Calculations on rhombohedral intermetallic Fe$_{3}$PtNi$_{3}$ (R3m) (-1.2% biaxial strain in the (0001) plane) with DFT (PBE) yield a D(E) averaged from about 0.2 eV below to about 0.2 eV above E$_{F}$ of 0.921 states/eV per atom, a DOS spin polarization near E$_{F}$ of -62.75 %, a maximum atom-resolved spin moment of 2.737 μB and a mean in-plane stress (negative in compression) of -4.865 GPa.

With DFT (PBEsol), we obtain for CoTl3 (P42/mnm) a D(E) averaged from about 0.4 eV below to about 0.4 eV above E$_{F}$ of 0.561 states/eV per atom, a DOS spin polarization near E$_{F}$ of -2.07 % and a maximum atom-resolved spin moment of 0.886 μB.

With PBE+D3(BJ), we obtain for tetragonal InAgF$_{2}$Cl$_{2}$ (P4mm) (at 3 GPa) a volume per atom of 17 Å³/atom.

Experiment gives CaF2 (Fm-3m) a = 5.463 Å (cubic, 300 K) and a density of 3.18 g/cm³ (natural). With DFT (PBE), we obtain for fluorite CaF$_{2}$ a length of lattice vector a of 5.516 Å, a calculated density of 3.090 g/cm3, a mean nearest-neighbor separation of 2.388 Å, a shortest center-to-vertex distance in the F coordination polyhedron of 2.388 Å and a first-shell F bond distance (max.) of 2.388 Å.